DFT results

Formula; Case; Functional; Remark; Result
hydroxylated (1̄11) surface of monoclinic ZrO₂ with 4.5 bridging OH groups per nm²; "S atom (in OS; bonded to O, and to 2 O of the surface) of reacted SOCl2 (split into OS (on O and Zr), HCl (with H from the slab, on Zr) and Cl (on Zr)), coverage 0.75 per nm²"; r²SCAN ΔSCF on r²SCAN+rVV10 geometries; "not checked against measurements; other products may be lower"; "S 2p3/2 core-level shift relative to S bonded to O and 2 Cl in gas-phase SOCl₂ -2.20 eV; ΔBE_i(S 2p3/2) vs. gas-phase SOCl₂, S bonded to O and 2 Cl -0.81 eV; final-state (screening) contribution to the S 2p3/2 binding-energy shift relative to S bonded to O and 2 Cl in gaseous SOCl₂ -1.39 eV"
Si(100)-2×1 surface saturated with H–Si–Si–OH dimers, all oriented the same way within a row; "S atom (in O2S; bonded to 2 O) of reacted SO2 (inserted into a surface Si-Si bond), coverage 0.85 per nm²"; r²SCAN ΔSCF on r²SCAN+rVV10 geometries; "not checked against measurements; the surface is metastable, as it has a lower form; other products may be lower; less sure, as electrons probably drifted into a level that the hole pulls down"; "EB(S 2p3/2) − EB(S 2p3/2 of S bonded to 2 O in gas-phase SO₂) -5.42 eV; final-state contribution to the S 2p3/2 core-level shift relative to S bonded to 2 O in gas-phase SO₂ -3.10 eV"
clean (100) surface of germanium with p(2×2) ordering of buckled dimers; "S atom (in F2S; bonded to 2 F, and to Ge of the surface) of reacted SF4 (split into F2S (on Ge) and 2 × F (on Ge)), coverage 0.78 per nm²"; PBEsol ΔSCF on r²SCAN+rVV10 geometries; "not checked against measurements; other products may be lower; less sure, as electrons probably drifted into a level that the hole pulls down"; EB(S 2p3/2) − EB(S 2p3/2 of S bonded to 4 F in gas-phase SF₄) -6.74 eV